compound  symmetry  functional  energy above hull [meV/atom]  density [g/cm³]
SrV13O18  P1, No. 1  r2SCAN+U  4  5.09